Calculated properties

Pb3Ge3Si2 (Pmm2, No. 25), in the Sn3Ge3Si2 lattice; DFT (PBEsol); computed energy band gap 0.00 eV
Rb2SBr6 (Fm-3m, No. 225); DFT (PBEsol); isotropic shear modulus μ (Hill approximation) 7.47 GPa; VRH Young's modulus 19.06 GPa; elastic stiffness constant C11 21.13 GPa; elastic stiffness constant C12 10.76 GPa; elastic stiffness constant C44 9.53 GPa